Q: What does rev-vdW-DF2 give for an ordered monolayer of the carboxylic acid C8H8O2 (R-COOH → RCOO* + H*, R = benzyl, H* on a surface anion) on pristine m-HfO<sub>2</sub>(001) (molecules packed at 3.79 per nm², 2 to a cell) (remark: includes a rearrangement of the surface)?
A: The average number of bonds to the surface is 3 per molecule and the mean d(O_mol–Hf_surf) is 2.34 Å.

Q: What does HSE06 give for a vacancy on the Si sublattice neighboring Si-site P (VSi–PSi) in quartz (silica) (P3<sub>2</sub>21) (M<sub>tot</sub> = 0 μ_B at q = -1, M<sub>tot</sub> = 1 μ_B at q = -2) (remark: a lower electronic state was found; one charge is never the lowest (negative U); such values missed their lab check)?
A: The relaxation energy in charge state -1, from the equilibrium geometry of charge state -2 is 3.43 eV.